According to DFT-r2SCAN, the (111) surface of NiSi2 (Fm-3m) (12.4 Å film) has a DOS at EF of 0.295 states/eV per atom.
At the DFT-PBE level, TaZr (Cmmm) shows a DOS at EF of 1.696 states/eV per atom and a mean Fermi velocity ⟨vF⟩ of 4.179 10⁵ m/s.
At the DFT (LDA) level, 1T-TiSSe (P3m1) shows a DOS at EF of 0.254 states/eV per atom and a mean Fermi velocity ⟨vF⟩ of 3.628 10⁵ m/s.
According to DFT-PBEsol, the (110) surface of alpha-MoSi2 (I4/mmm) (6.8 Å film) has a DOS at EF of 0.541 states/eV per atom.
According to DFT-PBE, a (11-20)-oriented surface of MoTaCN (P3m1) (5.9 Å thick film) (remark: doubtful) has a DOS at EF of 0.381 states/eV per atom.
According to DFT-r2SCAN, a (10-11)-oriented surface of Fe6LiGe4 (R-3m) (8.4 Å thick film) (remark: not the ground state) has a DOS at EF of 0.459 states/eV per atom, a DOS spin polarization near EF of -3.78 % and a highest spin magnetic moment among all atomic sites of 2.547 Bohr magnetons.
According to RPBE, a (110) slab of HfC (thickness: approx. 10 Å) has a DOS at EF of 0.320 states/eV per atom.
According to DFT-PBEsol, CuW (Cmme) has a DOS at EF of 0.528 states/eV per atom.